DFT results

C<sub>4</sub>MoSi<sub>3</sub> (space group P3m1, trigonal) by PBEsol => c<sub>33</sub> 512.3 GPa, c<sub>44</sub> 108.3 GPa, ν (Hill average) 0.238, polycrystalline longitudinal sound velocity 9.770 km/s, v<sub>t</sub> (polycrystal) 5.730 km/s, θ<sub>D</sub> from elastic constants 852.5 K
HfZrO4 (space group I41/a) by PBE => volume per atom 11.4 Å3/atom